Calculated properties

r2SCAN+rVV10 predicts that a perovskite BaZrO3 supercell of 8 formula units with 1 Ba replaced by La and another 1 by Na (lowest arrangement found, stress-free, space group P-4m2, pseudocubic axes a ≤ b ≤ c) (remark: this method missed its lab check) has an a-axis soft-mode frequency of 124 cm-1, a soft TO mode frequency for E ∥ b of 124 cm-1, a c-axis soft-mode frequency of 63 cm-1, a Δε_soft/ε_ion along a of 0.13, a proportion of the ionic dielectric response along b arising from the soft phonon of 0.13 and a ratio of the soft-mode dielectric strength to the ionic permittivity along c of 0.40.

r2SCAN+rVV10 predicts that the reaction O-H* + O-AlMe(OiPr)* → (O)2Al(OiPr)* + CH4 (later ligand exchange; following O-H* + AlMe2(OiPr) → O-AlMe(OiPr)* + CH4; the grafted Al is bonded to one O and one OH of the surface) on Si(100)-(2×1):OH,H (1 OH + 1 H per dimer, all OH on one side of the row) (1.18 nm² cell) (remark: not checked against measurements) has an E(separated products) − E(initial state) of -0.33 eV, an energy change to the adsorbed products, before desorption of -0.47 eV and an energy cost of releasing the product molecule from the surface into the gas phase of 0.14 eV.

HSE06 on r2SCAN+rVV10 geometries gives tetragonal P42/nmc Hf0.5Zr0.5O2 with Sc substituting 3.12% of the cation sites and F substituting 1.56% of the anion sites (stress-free, one quasi-random Zr16Hf15ScO63F cell) (remark: not checked against measurements) a calculated band gap (counting any defect levels) of 5.9 eV.

r2SCAN on HSE06 geometries predicts that a Hf–vacancy defect pair (Hf_{Si}–Va_{N}) in beta-silicon nitride in P6_3/m (charge 0, spin 1/2, on the N site with 3 Si at a mean 1.73 Å, about Cs symmetry, nucleus: N with 3 Si at 1.73 to 1.74 Å, 5.29 Å from the atom with the most spin, mean of 2 alike) has a ¹⁴N NQCC of -2.30 MHz and an atomic spin population (Voronoi partitioning) of 0.003 electrons.

HSE06 gives Rh on Al's site in YAl3N4 in Cm (an ordered alloy, on the 2a site with 4 N neighbours at a mean 1.95 Å) (remark: less sure for a partly filled d or f shell; the host's gap may be too narrow) a charge-state transition level (2+/1+) referenced to the VBM of 0.80 eV, a charge-state transition level (2+/1+) under the CBM of 2.93 eV, a charge-state transition level (1+/0) referenced to the VBM of 1.28 eV, a charge-state transition level (1+/0) under the CBM of 2.45 eV, a charge-state transition level (0/1-) referenced to the VBM of 2.14 eV and a charge-state transition level (0/1-) under the CBM of 1.59 eV.

PBEsol predicts that the band of the bend of OH bonded to Si (the higher in wavenumber of 2 such; one mode per cell) at the reacting site after the step O-H* + HfCp2Cl2 → O-Hf(C5H5)2Cl* + HCl on OH-terminated α-cristobalite SiO2(101) with 4.9 single Si-OH groups per nm² (1.6 nm² cell) (remark: not checked against measurements; the product may have lower forms; rough, from few k-points) has an IR intensity per cell summed over both in-plane directions of 34 km/mol.

r2SCAN on HSE06 geometries gives Os on Zr's site in monoclinic ZrO2 in P21/c (charge -1, spin 1/2, about C1 symmetry, nucleus: O with 3 Zr at 2.14 to 2.29 Å and 1 Os at 2.21 Å, 2.21 Å from the atom with the most spin) (remark: in a test radical the isotropic part was over 25% off the all-electron value) an isotropic hyperfine interaction with the oxygen-17 nucleus of -6.44 MHz and an axial component of the ¹⁷O hyperfine tensor, (A∥ − A_iso)/2 of -2.54 MHz.

ωB97M-V/SMD//B3LYP-D4 predicts that the aqueous cleavage of the Si-O bond of Si(CH3)(OH)2-OSiH3 (a cluster model of a low-k organosilicate) by acetic acid (3 further explicit waters, etchant at 1 mol/L, associative path) (remark: this method missed its lab check) has a ΔG_RC relative to isolated reactants (T = 25 °C) of 14.1 kJ/mol, a first transition-state free energy with respect to infinitely separated reactants (silicon–oxygen bond formation and hydrogen transfer, 25 °C) of 80.9 kJ/mol, a relative Gibbs energy of the intermediate adduct (25 °C, separated reactants taken as zero) of 79.9 kJ/mol, a G(TS2) − G(separated reactants) for the Si–O bond-breaking step at 25 °C of 82.0 kJ/mol and a relative Gibbs energy of the post-reaction complex (25 °C, separated reactants as zero) of 45.7 kJ/mol.

r2SCAN+rVV10 gives initially bare Rh(111), after adsorbing 4.0 N per nm² (0.75 nm² cell) (remark: from a provisional projection; its electronic state is in doubt; r2SCAN+rVV10's magnetism here may be an artefact) an initial-state average ICOHP of the back bonds to Rh left unbroken, for surface Rh that gains 1 added N neighbors of -1.27 eV and a mean ICOHP of the intact Rh–Rh back bonds after modification, for surface Rh bonded to 1 added N of -1.07 eV.

transition-state theory on RPBE//r2SCAN+rVV10 predicts that the reaction O-AlMe(OiPr)* + H2O → O-Al(OH)(OiPr)* + CH4 (co-reactant's ligand exchange; following O-H* + AlMe2(OiPr) → O-AlMe(OiPr)* + CH4; the grafted Al is bonded to one O and one OH of the surface) on hydroxylated hexagonal La2O3(0001) surface with 10.0 OH/nm² (1.20 nm² cell) (remark: r2SCAN+rVV10 missed its lab check on barriers) has a log10 of the reaction rate per free site in s⁻¹ from the gas at 1 Torr and 100 °C of -11.5, a log10 of the reaction rate per free site in s⁻¹ from the gas at 1 Torr and 200 °C of -8.8, a log10 of the reaction rate per free site in s⁻¹ from the gas at 1 Torr and 300 °C of -7.0 and a log10 of the reaction rate per free site in s⁻¹ from the gas at 1 Torr and 400 °C of -5.7.

r²SCAN gives an O atom (bonded to 1 In, 2 Ga and 1 Zn; 3.16 Å from the defect) at interstitial H (charge -1; as a hydroxyl; nearest metals Zn at 2.5 Å, Ga at 2.5 Å, Zn at 2.6 Å, Ga at 2.7 Å and Zn at 2.8 Å) in amorphous oxide with a metal composition of In:Ga:Zn = 1:1:2 (remark: such values missed their lab check; a learned potential made the glass; metals trap two of the electrons, and in HSE06 such forms are almost never as stable as charge +1; includes a lasting rearrangement of the glass) a ¹⁷O quadrupole coupling C_Q (eQV_zz/h) of -2.71 MHz and a η (EFG) of 0.83.

r2SCAN ΔSCF gives an O atom (bonded to 2 Zr at 2.14 to 2.18 Å and 2 Hf at 2.18 to 2.19 Å; 2.8 Å from the defect's centre; 4.3 Å into the orthorhombic Hf0.5Zr0.5O2 from the electrode's outer plane that the polarization points towards) at an O vacancy (1.5 Å outside the electrode's outer plane that the polarization points towards) in a stack of orthorhombic Hf0.5Zr0.5O2 between TiN(111) electrodes with 5.6 more O per nm² (remark: atoms' shifts narrowly missed their lab check; one small model of the interface; the oxide has a head-to-head domain wall; includes a wider rearrangement of the stack; atoms move off their sites; the oxide's binding energies are probably too high) an O 1s BE (vs. E_F, calibrated to one measured line) of 531.71 eV.